| formula | system | functional | remark | ΔE‡ relative to the separated reactants [eV] | energy barrier with respect to the adsorbed state [eV] |
|---|---|---|---|---|---|
| amorphous SiO2 with 4.1 OH/nm² | reaction [CH3O3S]* + Hf(NMe2)4 → NMe2* + [CH3O3S]Hf(NMe2)3 (Hf(NMe2)4 = tetrakis(dimethylamido)hafnium) at a full inhibitor layer of methanesulfonic acid (bound by MeSO3H + OH* → CH3SO3* + H2O; 3.4 per nm²), in-plane cell area 1.45 nm² | optB88-vdW//r2SCAN+rVV10 | not checked against measurements; an unconfirmed saddle; one patch of a glass that a learned potential made; the slab has a lower form | -0.33 | 0.76 |